At the r²SCAN + spin-orbit coupling level, p-type transport in O7Si2SrZr (P2_1/c) (remark: The holes are so heavy that they may hop rather than move in bands, which the calculation assumes) shows a thermopower S with 1e+18 carriers/cm³ at 900 K of 794 uV/K, a thermopower S with 1e+19 carriers/cm³ at 900 K of 596 uV/K, a thermopower S with 1e+20 carriers/cm³ at 900 K of 398 uV/K and a thermopower S with 1e+21 carriers/cm³ at 900 K of 202 uV/K.